First-principles data

HSE06 gives N$_\text{O}$–F$_\text{O}$ in θ-aluminum(III) oxide [C2/m, monoclinic] (charge +1, spin 1/2, on the O site with 3 Al at a mean 1.83 Å and the O site with 3 Al at a mean 1.79 Å, about C1 symmetry, nucleus: F with 2 Al at 1.80 to 2.09 Å, part of the defect, 2.79 Å from the atom with the most spin) (remark: in a test radical the isotropic part was over 25% off the all-electron value) an a$_{iso}$(¹⁹F) of 6.45 MHz and a ¹⁹F dipolar hyperfine coupling T (A∥ = A$_{iso}$ + 2T) of 7.69 MHz.